DFT results

Formula & Symmetry & Method & Result \\
\hline
HgNa$_2$I$_4$ & I$\bar{4}$, #82 & WC & theoretical smallest direct gap 2.226 eV \\
ZnCuTi$_2$Si$_4$ & P$\bar{4}$m2, #115 & DFT (PBEsol) & density 5.161 g/cm³; mean distance to the nearest neighbour 2.517 Å; lattice constant a 3.563 Å; lattice constant c 8.540 Å; mean distance from the Ti site to its 12 nearest neighbours 2.717 Å \\